Computed values

La3Al2Ga2 in Immm; PET-MAD-S 1.6 (machine-learned potential); modulus of rigidity (Hill average): 22.94 GPa; E_VRH: 59.52 GPa; highest phonon frequency at q = 0 for the cell used in the calculation: 264.2 cm^-1; formation energy referenced to the Immm phases of La3Ga4 and La3Al4: 3.468 meV/atom; ν_VRH: 0.297; polycrystalline longitudinal sound velocity: 3.822 km s⁻¹
Sc2AlSi2 in C2/m, No. 12; HISS; electronic density of states near the Fermi level (within about 0.4 eV): 0.329 states/eV per atom
Mg9In2Al in P4/mmm, No. 123, calcium-for-magnesium substitution (Ca_Mg) (site 1 of 4), on 1 of 36 sublattice sites; PBEsol; substitution energy: -0.12 eV
Ca2CoCuN2 in Pmmm, No. 47; r2SCAN; a-axis length: 3.539 angstrom; b-axis length: 3.695 angstrom; c: 6.898 angstrom
Sc2CuSe in Cmcm, (001) surface, 11.6 Å film; PBEsol; electron work function: 3.39 eV
TiW4Si10 in I4/mmm, No. 139; PET-OMat-S (machine-learned potential); modulus of rigidity (Hill average): 144.1 GPa; E_VRH: 346.6 GPa; elastic tensor component C11: 320.8 GPa; elastic tensor component C12: 155.4 GPa; elastic tensor component C13: 94.24 GPa; elastic tensor component C33: 418.1 GPa
LaVO4 in P2_1/c, No. 14, yttrium-for-lanthanum substitution (Y_La), on 1 of 4 sublattice sites; r2SCAN; a-axis length: 6.698 angstrom; b-axis length: 7.212 angstrom; c: 8.335 angstrom; average bond length at the dopant site (9 nearest neighbors): 2.517 angstrom; volume change per atom: -2.755 %
K5AgO2Cl2 in Cmmm, No. 65, neutral vacant potassium site (Va_K) (14-fold site), 30 atoms/cell; mBEEF; total magnetic moment per cell: 1 μ_B; largest single-site spin moment (m_max): 0.188 μ_B
spinel Mg2GeO4; mTASK; directionally averaged hole effective mass (harmonic mean): 1.028 m_e
NbW2S3Se3 in P3m1, No. 156, neutral vacant selenium site (Va_Se) (site 1 of 3), 36 atoms/cell; r2SCAN+rVV10; average displacement of first-nearest-neighbor atoms away from the defect site: 0.139 angstrom; maximum host-atom displacement: 0.330 angstrom
MgLu2Ni9 in R3m, No. 160; PBEsol; K_0: 160 GPa
TiV2N(100) slab in P4/nmm, No. 129, thickness t = 4.5 Å; HSE06; electron work function: 3.50 eV
ordered HfSnS2.5Se1.5 in P3m1, No. 156, neutral interstitial hafnium (Hf_i), 48 atoms/cell; PBEsol; theoretical highest occupied to lowest unoccupied eigenvalue gap: 0.000 eV
K3CoN6O12 in Fm-3, neutral H interstitial, 44-atom cell, from the pure elements; HSE06 (remark: doubtful: it includes the strain energy of another functional's geometry); formation enthalpy: 0.61 eV
PtPd4Ni4 in I4/mmm, No. 139; r2SCAN-L; electronic density of states near the Fermi level (within about 0.4 eV): 1.275 states/eV per atom; spin polarisation near the Fermi level: -61.19 %; largest single-site spin moment (m_max): 0.877 μ_B
La2Pd6Al(0001) slab in R-3m, No. 166, thickness t = 17.4 Å; PBEsol; surface energy σ: 1.06 J/m2
Zr3PdAu2Zn3 in P-62m, No. 189; MACE-MPA-0 (machine-learned potential) (remark: without LO-TO splitting); ω_max(Γ): 183 cm^-1
chalcopyrite Ga0.5Al0.5As(110) slab in I-42d, No. 122, thickness t = 18.0 Å; LDA (remark: doubtful: it includes the strain energy of another functional's geometry); surface energy σ: 0.91 J/m2
Nb7Ir6 in R-3m, No. 166, neutral vacant iridium site (Va_Ir), 52 atoms/cell; r2SCAN; average displacement of first-nearest-neighbor atoms away from the defect site: -0.027 angstrom; maximum host-atom displacement: 0.224 angstrom
ordered SrTa0.5Nb0.5O3 in P4/mmm, No. 123, neutral interstitial tantalum (Ta_i), 30 atoms/cell; AM05; electronic density of states near the Fermi level (within about 0.4 eV): 0.281 states/eV per atom
YSc7N8 in Fm-3m, neutral Sc vacancy (site 1 of 2), 32-atom cell; HSE06 (remark: doubtful: the run may have ended in a false, metastable or unconverged electronic or spin state); total magnetic moment per cell: 0.500 μ_B; largest single-site spin moment (m_max): 0.111 μ_B
PtNi2Cu3Al6 in Fmm2, No. 42, lead-for-aluminum substitution (Pb_Al) (next to 6 Al, 2 Cu, 4 Ni and 2 Pt), on 1 of 12 sublattice sites; BLYP; electronic density of states near the Fermi level (within about 0.4 eV): 0.261 states/eV per atom
Sc2InAl3N6 in Pmm2, No. 25, mercury-for-aluminum substitution (Hg_Al) (site 3 of 3), on 1 of 12 sublattice sites; OFR2; total magnetic moment per cell: 1 μ_B; largest single-site spin moment (m_max): 0.145 μ_B
PdNi2Sn4(001) slab in C2/m, No. 12, thickness t = 10.1 Å; LDA; electronic density of states near the Fermi level (within about 0.2 eV): 0.596 states/eV per atom
Ra2ZrO4 in I4/mmm; r2SCAN+rVV10; formation energy: -3.34 eV atom⁻¹
In2Ga4PAs5 in P3m1, No. 156, neutral vacant gallium site (Va_Ga) (site 4 of 4), 36-atom supercell, referenced to the pure elements; SCAN+rVV10 (remark: doubtful: it includes the strain energy of another functional's geometry); formation enthalpy: 2.32 eV
SrCuAs in P6_3/mmc, No. 194, lead-for-copper substitution (Pb_Cu), on 1 of 8 sublattice sites; r2SCAN; a-axis length: 4.287 angstrom; c: 8.820 angstrom; average bond length at the dopant site (3 nearest neighbors): 2.785 angstrom; volume change per atom: 4.922 %
Hf3NbV8 in Cm, No. 8, neutral vacant vanadium site (Va_V) (site 2 of 4), 36 atoms/cell; r2SCAN+rVV10+SOC; electronic density of states near the Fermi level (within about 0.4 eV): 1.425 states/eV per atom
Y2ScGa6(10-10) slab in P6/mmm, No. 191, thickness t = 12.7 Å; PBEsol; electronic density of states near the Fermi level (within about 0.2 eV): 0.528 states/eV per atom
Ge6SSe4Te in P1, No. 1, neutral interstitial tellurium (Te_i), 24-atom supercell, referenced to the pure elements; r2SCAN (remark: doubtful: it includes the strain energy of another functional's geometry); formation enthalpy: 2.96 eV
Ba3In4Ge2(010) slab in C2/m, No. 12, thickness t = 7.1 Å; HSE06; electronic density of states near the Fermi level (within about 0.2 eV): 0.302 states/eV per atom
SnMoS3Se in C2/m, No. 12; HSE06; electronic density of states near the Fermi level (within about 0.4 eV): 0.288 states/eV per atom